r²SCAN with semicore states run on underdense amorphous InGaZnO4 of density 5.24 g/cm³, O atom (bonded to 2 In and 1 Ga at 1.86 to 2.16 Å), sample 7, generated by quenching, no defect introduced (remark: such values missed their lab check; a learned potential made the glass) finished: quadrupole coupling C_Q of ¹⁷O = 5.72 MHz
r²SCAN with semicore states run on amorphous In-Ga-Zn oxide (In:Ga:Zn = 2:1:1), O atom (bonded to 2 In, 1 Ga and 1 Zn at 1.82 to 2.26 Å), defect-free, quenched sample 4 (remark: such values missed their lab check; a learned potential made the glass) finished: quadrupole coupling C_Q of ¹⁷O = 4.51 MHz